r²SCAN run on Hf₃Co₂Ni₂Si₄ (hafnium cobalt nickel silicide) in Imm2, No. 44 finished: volume = 13.7 Å³ per atom